DFT results

CHGNet 0.3.0 (machine-learned potential) run on cubic antiperovskite Ca3SnO, +0.75% biaxial strain in the (111) plane finished: strain energy = 0.656 meV atom⁻¹, ⟨σ∥⟩ (tension positive) = 0.621 GPa
GGA-PBEsol run on Sr2AsI (space group R-3m), +3% uniaxial strain along [1-100] finished: strain energy = 4.625 meV atom⁻¹, uniaxial stress (tension positive) = 1.438 GPa
DFT-LDA run on Hf2TiS6 (space group P-3m1), +2% biaxial strain in the (0001) plane finished: strain energy = 7.879 meV atom⁻¹, ⟨σ∥⟩ (tension positive) = 3.327 GPa
BEEF-vdW run on GaAl3N4 (space group R3m), -1% biaxial strain in the (0001) plane finished: strain energy = 3.342 meV atom⁻¹, ⟨σ∥⟩ (tension positive) = -4.818 GPa